Q: What does PBEsol give for ordered Hf0.5Ti0.5VO4 (space group C222)?
A: The magnetization M is 0.16 μ_B/atom.

Q: What does PBEsol give for PtGa4 (space group Ccce) (remark: doubtful)?
A: The near-Fermi-level density of states (DOS, window half-width ≈ 0.4 eV) is 0.364 states/eV per atom.

Q: What does HSE06@PBE give for a two-dimensional (2D) nanosheet of Sb2Se3 (space group Pnma) (4-layer slab)?
A: The computed band gap is 1.20 eV.
Experimentally, bulk Sb2Se3 (orthorhombic, Pnma) has a band gap of 1.2 eV.

Q: What does PBEsol give for scheelite HfGeO4?
A: The computed band gap is 3.93 eV.